[r2SCAN] trigonal Sc3ZrAl8 (P3m1): ε_2^inter(0.5 eV) = 70, ε_2^inter(0.75 eV) = 44, ε_2^inter(1 eV) = 40, ε_2^inter(1.25 eV) = 29, ε_2^inter(1.5 eV) = 26, ε_2^inter(2 eV) = 28
[r2SCAN] orthorhombic YZnAl2 (Cmcm): ε_2^inter(3 eV) = 23, ε_2^inter(5 eV) = 7.0
[r2SCAN] tetragonal Ca2IrPd3As4 (P-4m2): ε_2^inter(3 eV) = 8.6, ε_2^inter(5 eV) = 7.2
[r2SCAN] tetragonal CaPtGa3 (I4mm): ε_2^inter(3 eV) = 7.9, ε_2^inter(5 eV) = 6.3
[r2SCAN] tetragonal Ca2Ni3PdAs4 (P-4m2): ε_2^inter(0.5 eV) = 57, ε_2^inter(0.75 eV) = 56, ε_2^inter(1 eV) = 34, ε_2^inter(1.25 eV) = 30, ε_2^inter(1.5 eV) = 17, ε_2^inter(2 eV) = 9.5
[r2SCAN] tetragonal Ti2AuZn (P4/mmm): ε_2^inter(0.5 eV) = 63, ε_2^inter(0.75 eV) = 31, ε_2^inter(1 eV) = 28, ε_2^inter(1.25 eV) = 16, ε_2^inter(1.5 eV) = 16, ε_2^inter(2 eV) = 15
[r2SCAN] tetragonal CaPt2GeSi (P4/nmm): ε_2^inter(0.5 eV) = 58, ε_2^inter(0.75 eV) = 54, ε_2^inter(1 eV) = 36, ε_2^inter(1.25 eV) = 30, ε_2^inter(1.5 eV) = 22, ε_2^inter(2 eV) = 12
[r2SCAN] trigonal LaAl2Ge2 (P-3m1): ε_2^inter(0.5 eV) = 7.2, ε_2^inter(0.75 eV) = 20, ε_2^inter(1 eV) = 15, ε_2^inter(1.25 eV) = 11, ε_2^inter(1.5 eV) = 7.7, ε_2^inter(2 eV) = 14
[r2SCAN] rhombohedral YAu4In3 (R-3m): ε_2^inter(3 eV) = 12, ε_2^inter(5 eV) = 4.3
[r2SCAN+rVV10] hexagonal Zr3Te4 (P6_3/m): ε_2^inter(3 eV) = 6.8, ε_2^inter(5 eV) = 8.7
[r2SCAN] ZrZn11Ga (C2/m): ε_2^inter(0.5 eV) = 43, ε_2^inter(0.75 eV) = 31, ε_2^inter(1 eV) = 31, ε_2^inter(1.25 eV) = 32, ε_2^inter(1.5 eV) = 35, ε_2^inter(2 eV) = 36
[r2SCAN+rVV10] cubic AuSnTe (P2_13): ε_2^inter(3 eV) = 21, ε_2^inter(5 eV) = 5.9